Compound; Symmetry; System; Method; Average nearest-neighbor distance [angstrom]; Slab thickness between the outermost nuclei [angstrom]; Separation of the closest pair of atoms [angstrom]
Fe1 Ni1 (11-20); R-3m; 7.4 Å slab; PBEsol; 2.391; 6.109; 2.373
C1 Nb2 (10-10); P-3m1; 8.1 Å slab; PBEsol; 2.136; 6.673; 2.087